Computed values

Ta2Nb2Ru (space group #139), (110) facet, 9.0-Å-thick slab / r²SCAN / density of states within about 0.2 eV of the Fermi energy 0.943 states/eV per atom
HfAuCuZn (space group F-43m) / OFR2 / density of states within about 0.2 eV of the Fermi energy 0.362 states/eV per atom / average vF 6.031 10⁵ m/s
HfSbTe4 (space group #12), 2D slab, 1 layer thick / r2SCAN+D3(BJ) / density of states within about 0.2 eV of the Fermi energy 0.373 states/eV per atom
ScAuAgGa (space group F-43m), (110) surface, 9.2 Å film / vdW-DF / density of states within about 0.2 eV of the Fermi energy 0.532 states/eV per atom